According to DFT-r2SCAN, tetragonal double perovskite Sr2ZnWO6 has a mean longitudinal optical phonon energy ħω_LO of 67 meV.
According to DFT-r2SCAN, AlTaO4 (I41md) has a mean longitudinal optical phonon energy ħω_LO of 83 meV.
According to r2SCAN+rVV10, BiI2Cl (C2/m) has a mean longitudinal optical phonon energy ħω_LO of 19 meV and a static dielectric constant ε0 in the Fröhlich polaron model of 37.4.
According to DFT-r2SCAN, Ra2BiTaO6 (I4/m) has a mean longitudinal optical phonon energy ħω_LO of 67 meV, an electronic dielectric constant used for the polaron calculation of 5.15 and a static dielectric constant ε0 in the Fröhlich polaron model of 143.6.
At the r2SCAN+rVV10 level, rhombohedral CsGeCl3 shows a mean longitudinal optical phonon energy ħω_LO of 25 meV and a static dielectric constant ε0 in the Fröhlich polaron model of 11.0.
According to DFT-r2SCAN, LiBiO2 (P2/c) has a mean longitudinal optical phonon energy ħω_LO of 59 meV.
According to r2SCAN+rVV10, MgSe2 (Pnnm) has a mean longitudinal optical phonon energy ħω_LO of 37 meV and a static dielectric constant ε0 in the Fröhlich polaron model of 9.7.
At the DFT-r2SCAN level, BiNbO4 (C2/c) shows a mean longitudinal optical phonon energy ħω_LO of 60 meV.
According to DFT-r2SCAN, chalcopyrite CaGeN2 has a mean longitudinal optical phonon energy ħω_LO of 64 meV.